Simulation summary

According to TASK, Ti_Zn-H complex near the a-Al2O3/a-InGaZn4O7 interface (a-InGaZn4O7 side of interface 1, d = 2.3 Å) (remark: one site in one model; shallow levels aren't counted; includes a wider rearrangement of the stack; a lower state of another sort isn't counted) has a stable charge with the Fermi level at the VBM of amorphous InGaZn4O7 of 3 e and a stable charge with the Fermi level at the CBM of amorphous InGaZn4O7 of 1 e.